First-principles data

Task: estimate the HSE06 ΔSCF on r²SCAN+rVV10 geometries result for an N atom (bonded to 2 C, and to Ge of the surface) of intact adsorbed pyridine on Cl-terminated Si0.5Ge0.5(100)-(2×1) (one Cl per dimer atom) (surface coverage 0.82 nm⁻²) (remark: one random arrangement of the alloy; a bond of the surface opens; less sure, as electrons probably drifted into a level that the hole pulls down).
Answer: E_B(N 1s) (adsorbate-free surface E_vac = 0, calibrated to one experimental line) 406.40 eV

Task: estimate the transition-state theory with Eckart tunneling on ωB97M-V//ωB97X-D3(BJ) result for the gas-phase oxidative addition Mo(EtCp)2 + SiH4 → MoH(EtCp)2(SiH3) (remark: this method missed its lab check on rates; spin-contaminated; needs a change of spin, so may be far slower; another path, which needs no crossing of spins, may set the rate; may be far slower at low pressure).
Answer: decadic logarithm of the infinite-pressure rate coefficient in cm³ s⁻¹ molecule⁻¹ for the singlet route at 100 °C -19.7, decadic logarithm of the infinite-pressure rate coefficient in cm³ s⁻¹ molecule⁻¹ for the singlet route at 200 °C -18.4, decadic logarithm of the infinite-pressure rate coefficient in cm³ s⁻¹ molecule⁻¹ for the singlet route at 300 °C -17.5 and decadic logarithm of the infinite-pressure rate coefficient in cm³ s⁻¹ molecule⁻¹ for the singlet route at 400 °C -16.8

Task: estimate the PBEsol on rescaled r²SCAN geometries result for a freestanding NW (wire axis ∥ [110], D = 0.78 nm) of W2N (I41/amd) (modeled as a periodic W16N8 cell of 24 atoms) (remark: this method missed its lab check on elements' work functions; partly reconstructed from the ideal cut).
Answer: work function Φ 4.50 eV

Q: What does rev-vdW-DF2//r²SCAN+rVV10 give for the etch step I(g) → I (on its neighbour Si and a further Si), with the surface's Si-Si parted (the first reaction of I• near the Si-Si back bond of (*Si)2(*SiH)SiI) on Si(100)-(2×1):H with one H on each dimer atom (A = 1.18 nm² per surface cell) (remark: not checked against measurements; the gas has taken charge in one state, which semilocal DFT tends to put too low; without the halogen atom's spin-orbit coupling)?
A: The binding energy of the reactant on the surface before reaction (negative if bound) is -0.75 eV.

Q: What does HSE06 on r²SCAN geometries give for an O atom (bonded to 1 Ga and 3 Zn; 2.74 Å from the defect) at an O vacancy (charge 0; the missing O was bonded to 1 Ga and 3 Zn; nearest metals Ga at 1.4 Å, Zn at 1.7 Å, Zn at 1.8 Å, Zn at 2.5 Å and Zn at 3.5 Å) in amorphous multicomponent oxide with In, Ga and Zn cations in a mole ratio of 1:3:6 (remark: such values missed their lab check; a learned potential made the glass)?
A: The ¹⁷O C_Q is -3.03 MHz.

Task: estimate the rev-vdW-DF2 result for W-doped Ru(10-11) (one substitutional W in the topmost layer).
Answer: W height above the topmost atoms of the clean surface 0.03 Å, off-center displacement of W 0.04 Å, r(W–nearest Ru) 2.55 Å, net charge on tungsten (Bader partitioning) 0.64 e and maximum atomic displacement d_max in the host 0.02 Å

Task: estimate the PBEsol ΔSCF on r²SCAN+rVV10 geometries result for a Cl atom (bonded to 2 Hf of the surface) of reacted SiMeCl3 (split into CH3Cl2Si (on Hf and O) and Cl (on Hf)) on bare monoclinic HfO2(-111) (coverage 0.76 per nm²) (remark: not checked against measurements; other products may be lower).
Answer: core-level Cl 2p3/2 binding-energy shift (relative to Cl bonded to Si in gaseous SiMeCl3) -2.62 eV

Task: estimate the HSE06 on r²SCAN geometries result for a Ga atom (bonded to 4 O at 1.83 to 1.89 Å) (the higher in coupling of 2 such) in In-Ga-O in the amorphous phase (In:Ga at. ratio 2:1) (pristine structure from quench run 3) (remark: such values missed their lab check; a learned potential made the glass).
Answer: ⁷¹Ga quadrupolar coupling constant C_Q 16.6 MHz

Task: estimate the HSE06 on r²SCAN geometries result for a Zn atom (bonded to 5 O; to 4 O without the defect; 3.81 Å from the defect) at an O vacancy holding one H (charge -1; as H on metal; the missing O was bonded to 2 Ga and 1 Zn; nearest metals Ga at 1.8 Å, Ga at 1.9 Å, Ga at 3.1 Å, Ga at 3.1 Å and Zn at 3.3 Å) in Ga-Zn-O in the amorphous phase (Ga:Zn at. ratio 2:1) (remark: such values missed their lab check; a learned potential made the glass; metals trap two of the electrons).
Answer: ⁶⁷Zn quadrupole coupling constant (C_Q) -29.0 MHz

Q: What does rev-vdW-DF2//r²SCAN+rVV10 give for the reaction O-H* + Al(OMe)3 → O-Al(OMe)2* + MeOH (first ligand exchange) on α-cristobalite SiO2(101) with a single-silanol surface concentration of 4.9 × 10¹⁴ cm⁻² (lateral cell size 1.63 nm²) (remark: r2SCAN+rVV10 missed its lab check on barriers)?
A: The E_a (from the adsorbed state) is 0.17 eV, the transition-state energy relative to the separated reactants is -1.60 eV, the activation barrier for the reverse reaction, starting from the adsorbed products is 0.89 eV and the effective activation barrier E_eff (maximum height of any state above any preceding state, desorption included) is 1.08 eV.

Task: estimate the DFT (r2SCAN) result for silver diffusing interstitially in rhombohedral LaAlO3 (path: the lowest for long-range travel, charge +2) (remark: not checked against measurements).
Answer: diffusion barrier 1.95 eV

Q: What does LAK ΔSCF on r²SCAN geometries give for an O atom (neighbours Zn at 1.99 Å (which has 4 O), Zn at 2.04 Å (4 O), In at 2.11 Å (4 O), In at 2.23 Å (6 O)) in amorphous multicomponent oxide with In, Ga and Zn cations in a mole ratio of 2:1:1 (pristine structure from quench run 8) (remark: not checked against measurements; a learned potential made the glass)?
A: The ΔE_B(O 1s) with respect to the pristine-film O average is 0.61 eV.

Q: What does DFT (r2SCAN) give for an O atom (bonded to 1 In and 3 Zn; 3.35 Å from the defect) at interstitial H (charge +1; as a hydroxyl; nearest metals Zn at 2.5 Å, In at 2.6 Å, In at 2.7 Å, Zn at 2.9 Å and In at 3.1 Å) in amorphous multicomponent oxide with In, Ga and Zn cations in a mole ratio of 2:1:2 (remark: not checked against measurements; a learned potential made the glass; without the cell's charged background, about 0.2 eV higher per unit of positive charge; with the core hole its sign may differ)?
A: The ΔE_B(O 1s, initial state) with respect to the pristine-film O average is -0.19 eV and the initial-state O 1s core-level shift (CLS) from the same atom's binding energy in the pristine structure is 0.08 eV.

Q: What does DFT (r2SCAN) give for Pmc21 MgZnO2 doped with 1.3×10^21 cm^-3 Si on Zn sites (6.25% substitution) (ordered alloy supercell, periodic charge-neutral doping, pristine r2SCAN lattice constants, SOC not included) (remark: not checked against measurements)?
A: The Fermi level relative to the conduction band minimum of the undoped host at the same electron concentration with a jellium background is 1.576 eV.

Q: What does collision-limit rate theory on ωB97M-V//ωB97X-D3(BJ) give for the gas-phase protolysis Ir(acac)(cod) + HN(CH3)2 → Ir(N(CH3)2)(cod) + Hacac (Hacac: acetylacetone (enol), acac: acetylacetonate, cod: 1,5-cyclooctadiene) (remark: this method missed its lab check on rates; no saddle was found, and the real rate may be far lower)?
A: The common logarithm of an upper bound on the high-pressure-limit reaction probability per collision at 100 °C is -22.1, the common logarithm of an upper bound on the high-pressure-limit reaction probability per collision at 200 °C is -17.2, the common logarithm of an upper bound on the high-pressure-limit reaction probability per collision at 300 °C is -13.9 and the common logarithm of an upper bound on the high-pressure-limit reaction probability per collision at 400 °C is -11.7.

Q: What does DFT (PBEsol) give for Sr-Hf co-doped wurtzite AlN with 12.5% Sr and 12.5% Hf on the cation sites (no applied stress, one SQS realization with cell contents Al36Sr6Hf6N48) (remark: not checked against measurements)?
A: The a-axis length is 3.277 Å and the c is 5.159 Å.

Q: What does harmonic transition-state theory on rev-vdW-DF2 give for the reaction CoCp(CO)2* → Co(cyclo[CCHCHCHCH])(CO)2* + H* on Co/Si-terminated CoSi2(110) (remark: this method missed its lab check on barriers; it probably has a faster way to split)?
A: The 200 °C forward rate constant, log10(k/s⁻¹) is 4.6, the 300 °C forward rate constant, log10(k/s⁻¹) is 6.2, the 400 °C forward rate constant, log10(k/s⁻¹) is 7.3, the log₁₀(k_−1/s⁻¹), reverse step, per site with θ = 1 for each reacting adsorbate, T = 300 °C is 1.9 and the log10 of the reaction probability per gas-surface collision at 300 °C is 0.0.

Q: What does hybrid DFT (HSE06) give for O vacancy with added N near the amorphous HfO2/amorphous InGaZn4O7 interface (2.7 Å deep in a-InGaZn4O7, measured from interface 1) (remark: one site in one model; one charge is only metastable; the glass itself may hold the carrier; the defect moves or rebonds away from this site; includes a wider rearrangement of the stack; an unsure charge correction; its depth differs with its charge; this method missed its lab check)?
A: The thermodynamic charge-state transition energy (+3/+2) measured from the valence band top of amorphous InGaZn4O7 is 2.78 eV.

Task: estimate the HSE06 (partly with r²SCAN force constants) + T-matrix and Boltzmann transport result for substitutional titanium on the boron site in cubic BAs (q = -1, spin moment 2 μB, Ti relaxed off-site into an interstitial-vacancy-like configuration, defect density 1e20 cm⁻³, without phonon-carrier scattering) (remark: the same calculation in r2SCAN missed its lab check on dopants that give free carriers; leaves out scattering by the defect's spin or reorientation; from a small supercell, whose images affect the defect strongly).
Answer: mean phonon-defect scattering rate τ⁻¹ at 1.5 THz from the force-constant perturbation V_K alone 0.92 ns⁻¹, mean phonon-defect scattering rate τ⁻¹ at 2 THz from the force-constant perturbation V_K alone 3.9 ns⁻¹, mean phonon-defect scattering rate τ⁻¹ at 3 THz from the force-constant perturbation V_K alone 97 ns⁻¹, mean phonon-defect scattering rate τ⁻¹ at 4 THz from the force-constant perturbation V_K alone 120 ns⁻¹, mean phonon-defect scattering rate τ⁻¹ at 6 THz from the force-constant perturbation V_K alone 150 ns⁻¹ and mean phonon-defect scattering rate τ⁻¹ at 8 THz from the force-constant perturbation V_K alone 130 ns⁻¹

Q: What does harmonic transition-state theory on r²SCAN+rVV10//rev-vdW-DF2 give for the reaction Rh(CH2CHCHCH2)(Cp)* + O* → Rh(Cp)* + CH2CHCHCH2O* on Rh(211) precovered with 7.9 O per nm² (lateral cell area: 1.78 nm²) (remark: the same calculation in rev-vdW-DF2 missed its lab check on clean surfaces' barriers; the layer rearranges into a higher form than its reference, and a lower one may exist; the slab's lower magnetic state isn't used; may be too fast, as any rise to the separated fragments isn't counted)?
A: The log10 of the site-normalized forward rate constant in s⁻¹ at unit coverages, 200 °C is -8.7, the log10 of the site-normalized forward rate constant in s⁻¹ at unit coverages, 300 °C is -4.7 and the log10 of the site-normalized forward rate constant in s⁻¹ at unit coverages, 400 °C is -1.8.

Task: estimate the DFT (PBEsol) result for Ta36Ti24N40 in amorphous form (quenched from the melt) (remark: one sample is partly crystalline; a learned potential made the glass).
Answer: shortest Ti–Ti distance 2.57 Å, smallest distance between titanium and tantalum atoms 2.56 Å, smallest distance between titanium and nitrogen atoms 1.88 Å, shortest Ta–Ta distance 2.59 Å, smallest distance between tantalum and nitrogen atoms 1.96 Å and shortest N–N distance 2.45 Å

Q: What does optB86b-vdW on r²SCAN geometries give for vacancy-mediated antimony diffusion in RuAl (Pm-3m) (initial configuration Sb on Ru site plus V(Ru), ground-state pair has Sb shifted to the Al site) (remark: the same calculation in r2SCAN missed its lab check; may not be converged with the cell's size; an upper bound)?
A: The E_a for diffusion at constant c_v is 2.21 eV.

Task: estimate the RPBE on r²SCAN+rVV10 geometries result for a shorted capacitor of polar (Pca21) ZrO2 (111) between Ru(0001) electrodes (6 cation planes thick, hcp Ru strained to fit the film, abrupt single-domain model, polarization counted from cubic fluorite, with 1/2 F added for each outermost cation at its top interface, polarized toward the top interface) (remark: not checked against measurements; rough, as the potential in the film isn't linear; the film became distorted at an interface).
Answer: E_⊥ in the film (normal to the film plane, negative if opposing P) 1.2 MV/cm

Q: What does DFT (r2SCAN) give for interstitial O near the SiO2/Si0.75Ge0.25(110) interface, with the Si0.75Ge0.25 strained to Si (3.3 Å inside a-SiO2 from interface 1, Si coordination number 2 (q = 0) and 2 (q = -2)) (remark: one site in one model; shallow levels aren't counted; its rebonding leaves an atom further out short of a bond)?
A: The stable defect charge at E_F − E_V = 0, with E_V that of Si0.75Ge0.25 is 0.00 e and the lowest-energy charge state with the Fermi level at the Si0.75Ge0.25 CBM is -1 e.